DFT results

* (110) tetragonal Cu2PdY3 surface [P4/mmm], thickness t = 4.9 Å: DFT (r2SCAN) E_vac − EF 3.1 eV
* TiVMo2N4 [P2/m]: hybrid DFT (HSE06) cell volume per atom 9 A^3/atom
* tetragonal ordered Sr0.8Ca0.2O [I4/m]: MACE-MPA-0+D3(BJ) (machine-learned potential) c44 57.73 GPa, νH 0.223, longitudinal sound speed in the polycrystalline material 6.114 km s⁻¹, polycrystalline transverse sound velocity 3.650 km s⁻¹, elastic Debye temperature θD 473.1 K
* NbMo3S2Se6 [P-6m2], As substituting for Se (site 3 of 3), 1 in 18: PET-MAD-S 1.6 (machine-learned potential) (remark: doubtful: it includes the strain energy of another functional's geometry) substitution energy E_sub 1.1 eV
* tetragonal Ru2LaSrGe2 [P4mm]: AM05 electronic density of states near the Fermi level (within about 0.4 eV) 0.647 states/eV per atom
* tetragonal CuPdHf [P4/nmm]: DFT (r2SCAN) electronic density of states near the Fermi level (within about 0.4 eV) 0.312 states/eV per atom
* ScInW2O8 [P-3m1]: hybrid DFT (HSE06) calculated largest energy gap near the Fermi level 4.859 eV, calculated occupied-unoccupied gap 4.859 eV
* (10-10) rhombohedral PtCo2Ir surface [R-3m], thickness t = 7.6 Å: DFT (PBEsol) electronic density of states near the Fermi level (within about 0.2 eV) 1.461 states/eV per atom, spin polarisation of the electronic states near the Fermi level -29.24 %, highest spin moment of any atom 1.933 Bohr magnetons
* hexagonal GaHf2C [P63/mmc], In_Ga defect, 1 of 8 replaced: DFT (PBEsol) electronic density of states near the Fermi level (within about 0.4 eV) 0.312 states/eV per atom
* (100) orthorhombic RuTi3 surface [Immm], thickness t = 9.2 Å: HSEsol calculated band gap 0.0 eV
* Al2GeTe [I-42d]: BEEF-vdW K0 48 GPa
* Sc2Rh5CuB2 [P4/mbm], Ga substituting for B, 1 in 8: DFT (r2SCAN) lattice constant a 9.211 angstrom, lattice constant c 3.120 angstrom, mean distance between the dopant and its 6 nearest neighbours 2.397 angstrom, volume change per atom 2.277 %